Simulation summary

InGaZnO4 (amorphous, low density, 5.24 g/cm³), O atom (bonded to 2 In and 1 Ga at 1.89 to 2.40 Å), defect-free, quenched sample 1; r²SCAN (remark: such values missed their lab check; a learned potential made the glass); NQCC C_Q for ¹⁷O: -2.93 MHz; quadrupolar asymmetry: 0.62